Compound  System  Functional  Remark  Result
substrate-free HfO2 film 5 cation layers thick, cut parallel to the (101) plane of the tetragonal P42/nmc crystal  both surfaces with 4 × (2 F in place of one O) per 45 Å² cell each, indexed to a 3.6 Å × 3.6 Å × 5.2 Å cell  one-shot HSE06 on r2SCAN+rVV10 orbitals and geometries  not checked against measurements; it may have no barrier to the lower form; only metastable; the k-mesh can miss a band edge  electron affinity (from the bulk band edge, mean of both faces) 2.65 eV
a single Al adatom on Al(111) with Co in a quarter of its top layer  -  transition-state theory on RPBE with PBEsol's prefactor  not checked against measurements; the adatom is partly embedded, or the surface buckles under it; the clean slab's structure differs between functionals; the added element's arrangement is assumed; the prefactor is assumed, and may be tenfold off  rate per path of exchange with a surface atom (25 °C) 5.2e-07 s⁻¹; rate per path of exchange with a surface atom (100 °C) 0.0036 s⁻¹; rate per path of exchange with a surface atom (250 °C) 86 s⁻¹; rate per path of exchange with a surface atom (400 °C) 23000 s⁻¹